DFT results

Formula  Space group  Theory  Result
orthorhombic BaY2PdSe4  Cmcm  r2SCAN+rVV10 shifted to the HSE06 gap  theoretical onset energy in excess of the band gap Eg 0.37 eV; energy at which direct absorption first reaches 10 per micrometre 2.93 eV; direct optical absorption coefficient α at λ = 589 nm 5.4 per μm; ideal solar cell efficiency for a 0.5 μm thick absorber with direct absorption only 23.2 %
trigonal zirconium(I) chloride  P-3m1  r2SCAN+rVV10  normalized volume derivative of the magnetic moment, (V/M)(dM/dV) 0.20; B 39.9 GPa
orthorhombic Nb4Mn2Si5  Ibam  r²SCAN  first-neighbor distance r(Mn–Si) 2.44 angstrom; Si–Si nearest-neighbor distance 2.49 angstrom; first-neighbor distance r(Nb–Si) 2.51 angstrom
triclinic Rb4H4Te2O10·10H2O  P-1  r²SCAN  second-order elastic constant C24 -3.7 GPa; second-order elastic constant C25 -2.4 GPa; second-order elastic constant C26 -1.3 GPa; second-order elastic constant C34 -1.2 GPa; second-order elastic constant C35 -1.4 GPa; second-order elastic constant C36 -0.5 GPa
monoclinic SrVOSe2  C2/m  r²SCAN  plasma energy ħω_p 1.74 eV; Fermi-surface rms average of vF 2.84 ×10⁵ m/s; electrical resistivity times electron MFP 52.4 ×10⁻¹⁶ Ω m²; smallest intraband plasma frequency 0.91 eV; largest principal value of ωp 2.27 eV; figure of merit ρλ along the optimal transport axis 27.9 ×10⁻¹⁶ Ω m²
stannite-type copper manganese tin selenide  -  r²SCAN  slope of Eg versus pressure 30.1 meV/GPa; theoretical ∂Eg/∂(ln V) -1.82 eV; theoretical slope of the minimum direct gap vs. ln(V/V0) -1.82 eV; normalized volume derivative of the magnetic moment, (V/M)(dM/dV) 0.11; B 60.6 GPa
orthorhombic Cu5Au6Si  Immm  r²SCAN  reflectance at 450 nm 51 %; reflectance at 550 nm 63 %; reflectance at 633 nm 77 %; reflectance at 650 nm 79 %
cubic RuRhCuSi  F-43m  r²SCAN  volume-normalized absorption cross section of a small nanosphere in water (400–700 nm) 18 μm²/μm³; volume-normalized absorption cross section of a small nanosphere in water (700–1350 nm) 6.5 μm²/μm³